Simulation summary

Compound & Space group & Case & Functional & Result \\
\hline
monoclinic WMoS$_{2}$Se$_{2}$ & Pm, monoclinic & two-dimensional structure, number of layers: 1 & PBE & CBM effective mass 0.40 m₀ \\
hexagonal Na$_{3}$Bi(0001) slab & P6$_{3}$/mmc, hexagonal & slab thickness = 9.6 Å & PBEsol & electron affinity 2.74 eV \\
cubic Si$_{7}$C & P$\bar{4}$3m, cubic & P$_{Si}$ defect (next to 1 C), 1/28 substitution & GFN1-xTB (tight binding) & DOS near E$_{F}$ (about ±0.4 eV) 0.230 states/eV per atom \\
monoclinic SnGeBi$_{4}$Te$_{8}$ & Cm, monoclinic & - & SevenNet-l3i5+D3(BJ) (machine-learned potential) & lowest q = 0 optical phonon frequency ν$_{opt}$ (minus sign if imaginary) 29.97 cm^-1 \\
rhombohedral ScInGa$_{2}$O$_{6}$ & R3, rhombohedral & - & r2SCAN & computed band gap E$_{g}$ 3.53 eV \\
monoclinic Y$_{2}$Cl$_{3}$(010) slab & C2/m, monoclinic & slab thickness = 5.8 Å & PBE & nearest-neighbor distance averaged over all atoms 2.680 Å; slab thickness between the outermost nuclei 4.349 Å; smallest interatomic separation 2.586 Å \\
monoclinic Ga$_{5}$AlN$_{4}$P$_{2}$ & Cm, monoclinic & C$_{N}$ defect (site 1 of 4), dopant: C, 25% & WC & computed E$_{gap}$ (HOMO-LUMO) 0.000 eV \\
Cs2NaAlH6 & Fm-3m & - & r2SCAN & computed band gap E$_{g}$ 2.74 eV \\
trigonal Co$_{2}$NiSi$_{6}$ & P$\bar{3}$m1, trigonal & - & LDA & DOS near E$_{F}$ (about ±0.4 eV) 0.222 states/eV per atom \\
triclinic Ge$_{2}$Sb$_{4}$SeTe$_{7}$ & P1, triclinic & Bi$_{Sb}$ defect (site 3 of 4), 1/8 substitution & r²SCAN+rVV10 & substitution energy E$_{sub}$ -0.29 eV \\
RhAl & - & (110) film, about 8 Å thick & r2SCAN & work function 4.85 eV \\
Mo3Sb7 & Im-3m & As substituting for Sb (4-fold site), 7.14% As & PBE & unit cell dimension a 9.613 Å; doped-site bond distance d$_{avg}$, averaged over the 4 nearest neighbours 2.756 Å; relative change in volume per atom -1.424 % \\
trigonal ordered Mg$_{0.25}$Zn$_{0.75}$O(11$\bar{2}$0) slab & P3m1, trigonal & slab thickness = 6.5 Å & r2SCAN & ionization potential 6.11 eV \\
orthorhombic GeSi$_{2}$(010) slab & Imma, orthorhombic & 11.7 Å thick hydrogen-passivated film & HSE06@PBE & electron affinity 3.32 eV \\
tetragonal Mn$_{4}$Fe$_{8}$CoNi$_{3}$ & I4mm, tetragonal & - & PBEsol & DOS near E$_{F}$ (about ±0.4 eV) 1.182 states/eV per atom; spin polarization P close to the Fermi level 2.17 %; largest atomic spin magnetic moment 2.564 μ_B; energy of mixing ΔE$_{mix}$ (reference states: MnFe$_{2}$Co and MnFe$_{2}$Ni, both in space group P4mm) 2.711 meV per atom \\
rhombohedral ScVC$_{2}$(10$\bar{1}$0) slab & R$\bar{3}$m, rhombohedral & slab thickness = 5.3 Å & PBE & nearest-neighbor distance averaged over all atoms 1.899 Å; slab thickness between the outermost nuclei 4.517 Å; smallest interatomic separation 1.570 Å \\